PBEsol predicts that niobium cobalt boride (NbCo₂B₄) [#71] has a volume per atom of 8.3 Å³ per atom.

r2SCAN predicts that Ga₂Si₂O₇ [#12] has a computed electronic band gap of 4.49 eV.

MACE-MPA-0 (machine-learned potential) predicts that TiAlO3 [R-3] (remark: without LO-TO splitting) has a highest-frequency Γ mode without LO–TO splitting of 693 cm⁻¹.

r2SCAN predicts that lutetium aluminum tungsten oxide (LuAlWO₆) [#149] has an electron effective mass of 1.20 m0.

r2SCAN predicts that magnesium germanium nitride [#166] (-3% biaxial strain in the (10-10) plane) has a volume per atom of 9.0 Å³ per atom.

Measurements on unstrained MgTiO3 (R-3) find a static permittivity of 16. r2SCAN predicts that LiNbO3-type MgTiO3 [R3c] (-1% biaxial strain in the (10-10) plane) has a static relative permittivity of 22.0.

LDA gives rubidium hydrosulfide [#11] (-1.5% biaxial strain in the (010) plane) a volume per atom of 23.4 Å³ per atom.

HSE06 gives the Cd-Rh-Ni-In compound CdRhNiIn [#216] a formation energy per atom of -0.29 eV atom⁻¹.

PBEsol predicts that cesium silver gold iodide (Cs₃AgAuI) [#139] (remark: doubtful) has a mean clamped-ion dielectric constant of 5.562 and a direction-averaged n(0) of 2.358.

r2SCAN predicts that calcium palladium arsenide (Ca₃PdAs₄) [#71] has a lowest zone-center optical phonon frequency (negative if imaginary) of 45.49 cm⁻¹.

r2SCAN+SOC predicts that the W-Cu-Al compound WCuAl₂ [#139] has a volume per atom of 14.2 Å³ per atom.

r2SCAN predicts that lithium hafnium iridium germanide (LiHfIrGe) [#216] (+1.5% shear strain between [001] and [110]) has a static relative permittivity of 25.9.

r2SCAN gives cristobalite-type PNO [#24] (+0.8% uniaxial strain along [100]) a strain energy Es of 0.241 meV atom⁻¹ and a σ (uniaxial, tension positive) of 0.796 GPa.

PBEsol predicts that zirconium nickel phosphide (Zr₂NiP) [#38] has a resistivity ρ at 300 K of 55.2 μΩ·cm.

PBE0 predicts that Sr2Ag2SeTeF2 [P4mm] has a computed minimum vertical band gap of 2.589 eV, a G_VRH of 25.46 GPa, a VRH-averaged elastic modulus E of 65.68 GPa, an elastic constant C11 of 97.76 GPa, an elastic constant C12 of 29.26 GPa and an elastic constant C13 of 38.94 GPa.

PET-OMat-S (machine-learned potential) gives potassium lithium arsenide (KLi₂As) [#160] a lowest zone-center optical phonon frequency (negative if imaginary) of 54.86 cm⁻¹.